BLYP run on Cd₃S₂Se₂Zn in No. 156, Bi_Se center (next to 4 Cd), 1 in every 8 substituted (remark: doubtful: the moment doesn't fit the electron count, so bands are partly filled on this k-mesh) finished: net spin magnetization integrated over the cell = 0.619 μ_B, maximum site-projected spin moment = 0.290 μ_B
r2SCAN run on cesium hexachloroniobate(V) in No. 166, Ti_Nb center, 1 in every 4 substituted finished: net spin magnetization integrated over the cell = 1 μ_B, maximum site-projected spin moment = 0.123 μ_B
r2SCAN run on BaCuO₇P₂ in No. 2, V_O× center (site 2 of 7), 44 atoms per supercell finished: net spin magnetization integrated over the cell = 4 μ_B, maximum site-projected spin moment = 0.734 μ_B
TASK run on Ca2Ga2O5 in Ima2, Cd substituting for Ga (4-fold site), 25% Cd (remark: doubtful) finished: net spin magnetization integrated over the cell = 1 μ_B
rVV10 run on WMoS2Te2 in R3m, N substituting for S (next to 3 Mo), 1 in 8 (remark: doubtful: the moment doesn't fit the electron count, so bands are partly filled on this k-mesh) finished: net spin magnetization integrated over the cell = 0.556 μ_B, maximum site-projected spin moment = 0.084 μ_B
r2SCAN+D4 run on Cd₂Hg₂MgS₅ in No. 44, V_Cd× center (site 2 of 2), 30 atoms per supercell (remark: doubtful: the moment doesn't fit the electron count, so bands are partly filled on this k-mesh) finished: net spin magnetization integrated over the cell = 1.186 μ_B, maximum site-projected spin moment = 0.188 μ_B
r2SCAN+rVV10 run on MoVTe4 in P-3m1, In substituting for V, 1 in 6 (remark: doubtful: the moment doesn't fit the electron count, so bands are partly filled on this k-mesh) finished: net spin magnetization integrated over the cell = 7.164 μ_B, maximum site-projected spin moment = 1.983 μ_B
HSEsol run on Sr2MgRhO6 in I4/m, neutral Sr vacancy, 30-atom cell (remark: not the ground state) finished: net spin magnetization integrated over the cell = 11 μ_B, maximum site-projected spin moment = 1.424 μ_B
PBEsol run on w-boron nitride in No. 186, Pt_B center, 1 in every 24 substituted finished: net spin magnetization integrated over the cell = 0.999 μ_B, maximum site-projected spin moment = 0.435 μ_B
BEEF-vdW run on Hg₂NiO₆Te in No. 148, Te_Hg× center, 40 atoms per supercell (remark: not the ground state) finished: net spin magnetization integrated over the cell = 7.999 μ_B, maximum site-projected spin moment = 1.581 μ_B
rMS-RPBEl run on La₃O₉ScY₂ in No. 8, Zr_Y center (site 2 of 2), 1 in every 4 substituted finished: net spin magnetization integrated over the cell = 0.999 μ_B, maximum site-projected spin moment = 0.089 μ_B
PBEsol run on Pd6NiCu in C2/m, neutral Pd vacancy (next to 3 Cu, 1 Ni and 8 Pd), 32-atom cell (remark: doubtful) finished: net spin magnetization integrated over the cell = 8.627 μ_B
PBEsol run on NaHCN₂ in No. 57, N_C× center, 40 atoms per supercell finished: net spin magnetization integrated over the cell = 1 μ_B, maximum site-projected spin moment = 0.235 μ_B
PBEsol run on Al₂GaInP₄ in No. 115, V_In× center, 32 atoms per supercell (remark: doubtful: the moment doesn't fit the electron count, so bands are partly filled on this k-mesh) finished: net spin magnetization integrated over the cell = 0.588 μ_B, maximum site-projected spin moment = 0.088 μ_B
PBEsol run on In3AlN4 in Pmm2, neutral Al vacancy, 32-atom cell finished: net spin magnetization integrated over the cell = 3 μ_B, maximum site-projected spin moment = 0.518 μ_B
PBEsol run on Sr2ZrMnO6 in Fm-3m, La substituting for Sr, 1 in 8 (remark: not the ground state) finished: net spin magnetization integrated over the cell = 11 μ_B, maximum site-projected spin moment = 2.285 μ_B
PBEsol run on AgFeZr2F11 in C2/m, Y substituting for Zr, 1 in 4 finished: net spin magnetization integrated over the cell = 9 μ_B, maximum site-projected spin moment = 3.831 μ_B
PBEsol run on Ga5AlP5Sb in Pmm2, Sn substituting for P (site 2 of 5), 1 in 20 (remark: doubtful) finished: net spin magnetization integrated over the cell = 0.182 μ_B, maximum site-projected spin moment = 0.020 μ_B
PBEsol run on Cl₄H₂O₂Rb₂Se in No. 36, V_H× center (site 1 of 2), 44 atoms per supercell finished: net spin magnetization integrated over the cell = 1 μ_B, maximum site-projected spin moment = 0.298 μ_B
PBEsol run on Al2NP in P3m1, neutral N vacancy (site 2 of 2), 32-atom cell (remark: doubtful) finished: net spin magnetization integrated over the cell = 0.334 μ_B, maximum site-projected spin moment = 0.015 μ_B
LDA run on PS₃Tl in No. 71, S_P× center, 40 atoms per supercell finished: net spin magnetization integrated over the cell = 1 μ_B, maximum site-projected spin moment = 0.263 μ_B
r2SCAN run on chalcopyrite zinc silicon arsenide, Co_Si center, 1 in every 10 substituted finished: net spin magnetization integrated over the cell = 1 μ_B, maximum site-projected spin moment = 1.496 μ_B
PBEsol run on Cu₃S₃SeV in No. 160, Br_S center, 1 in every 12 substituted finished: net spin magnetization integrated over the cell = 1 μ_B, maximum site-projected spin moment = 0.776 μ_B
r2SCAN run on AcRhH6 in R-3m, Ti substituting for Rh, 1 in 4 finished: net spin magnetization integrated over the cell = 1 μ_B, maximum site-projected spin moment = 0.541 μ_B